Computed values

ruthenium monosilicide [Pm-3m], constant hydrostatic P = −2 GPa, tension ∥ [100], other σ_ij relaxed, σ and ε referenced to the state under P alone / GGA-PBEsol / true tensile stress (at 1% tensile strain) 4.44 GPa / true tensile stress (at 2.5% tensile strain) 10.6 GPa / true tensile stress (at 5% tensile strain) 19.6 GPa / true tensile stress (at 7.5% tensile strain) 25.6 GPa
monoclinic HfO2 [P21/c], La on Hf's site next to Zr on Hf's site, charge 0, spin 1/2, about C1 symmetry, nucleus: O with 1 O at 2.09 Å and 4 Hf at 2.19 to 2.46 Å, 2.09 Å from the atom with the most spin / HSE / net p spin on the atom (in its PAW sphere) 0.386 electrons
otherwise clean germanium (001)-(2×1) surface, reaction F* + H* → HF(g) (recombinative desorption) at the two atoms of one dimer (Ge-F and Ge-H), A = 2.56 nm² per surface cell / RPBE//r²SCAN+rVV10 (remark: r2SCAN+rVV10 missed its lab check on barriers) / activation barrier 1.53 eV / reverse barrier (from the adsorbed products) 0.52 eV
the aqueous oxidation of the Si-As bond of SiH2(OH)-AsH2 (a cluster model of arsenic-doped silicon) by ClO⁻, 3 further explicit waters, etchant at 1 mol/L, one-step oxidation / PBE0-D3(BJ)/SMD//B3LYP-D4 (remark: this method missed its lab check; the change with temperature is unreliable; only the oxidant's O transfer was searched, and its Cl transfer may be much faster) / log10 of the Eyring rate per bond in s⁻¹ (80 °C, 1 mol/L of etchant) 5.6
Si(111) slab with every first-layer Si terminated by a single OH, Mo atom (in Cl2MoO2; bonded to 2 O and 2 Cl, and to 2 O of the surface) of reacted MoO2Cl2 (split into Cl2MoO (on O) and O (on Si)), surface coverage 0.87 nm⁻² / r²SCAN on r²SCAN+rVV10 geometries (remark: an idealized termination; other products may be lower) / Bader charge of Mo (ground state) 2.02 e
freestanding anatase-phase (I41/amd) TiO₂ nanosheet with (101) faces and 6 cation layers, dopants in the second cation layer: 2 Dy for Ti and 1 O vacancy in a bare 2×1 cell of 39 Å² / one-shot HSE06 on r²SCAN+rVV10 orbitals and geometries (remark: not checked against measurements; the k-mesh can miss a band edge; 4f levels left out) / ionisation energy (face near the dopants) 7.94 eV / ionisation energy (far face) 8.39 eV
amorphous SiO2 with 1.4 free OH per nm², reaction Si(HCOO)2* + HCOOH(g) → Si(HCOO)3* + H* (on O) at a top Si atom (originally bonded to 4 O), 1.45 nm² cell / rev-vdW-DF2//r²SCAN+rVV10 (remark: not checked against measurements; a state is an ion pair, not a neutral adsorbed molecule; a state may be metastable; another Si also takes a fifth neighbour, which the equation doesn't show; one patch of a glass that a learned potential made; the site is in a strained three-membered ring; the surface is metastable, as it has a lower form) / reaction energy of the ligand's uptake -0.33 eV
amorphous In-Zn mixed oxide with a molar In-to-Zn ratio of 1:5, O atom (of a hydroxyl; neighbours Zn at 1.96 Å (which has 3 O), Zn at 2.02 Å (4 O), Zn at 2.04 Å (4 O); H at 1.026 Å; 1.03 Å from the defect) at an O vacancy holding two H (charge +2; as one H on metal and a hydroxyl; the missing O was bonded to 4 Zn; nearest metals Zn at 1.7 Å, Zn at 2.0 Å, Zn at 2.2 Å, Zn at 2.6 Å and In at 3.1 Å) / LAK ΔSCF on r²SCAN geometries (remark: a learned potential made the glass; includes a lasting rearrangement of the glass; without the cell's charged background, about 0.2 eV higher per unit of positive charge) / core-level O 1s binding-energy shift (relative to its element's mean in the defect-free film) 1.27 eV
amorphous In-Ga-Zn oxide (In:Ga:Zn = 1:2:1), O atom (bonded to 2 In and 2 Ga at 2.00 to 2.30 Å), defect-free, quenched sample 8 / HSE06 on r²SCAN geometries (remark: such values missed their lab check; a learned potential made the glass) / quadrupole coupling C_Q of ¹⁷O 2.94 MHz
PH₃ adspecies on the Si termination of Mo₅Si₃(110) / r²SCAN+rVV10//rev-vdW-DF2 (remark: the same calculation in rev-vdW-DF2 missed its lab check) / adsorption energy (negative if bound) -1.56 eV
beryllium and hafnium co-doped zinc blende AlN, 12.5 at.% Be and 12.5 at.% Hf on the cation sublattice, stress-free, Al₃₆Be₆Hf₆N₄₈ SQS supercell, one configuration / HSE06 on r²SCAN+rVV10 geometries (remark: not checked against measurements) / highest filled level relative to the wurtzite phase's (aligned at the anions) -0.39 eV / lowest empty level relative to the wurtzite phase's (aligned at the anions) -0.38 eV
Co [P63/mmc], in shear on (0001) along [1-100], other stresses relaxed / RPBE (remark: the same calculation in PBEsol missed its lab check) / ideal shear strength (first peak of the true stress) 5.45 GPa